DFT results

optB88-vdW predicts that rhombohedral LiCaRuGa₃ in R3m, no. 160 (remark: doubtful: it includes the strain energy of another functional's geometry) has a ΔH_mix relative to Ca₂RuGa₃ (R3̄m) and Li₂RuGa₃ (R3̄m) of -1.145 meV atom⁻¹.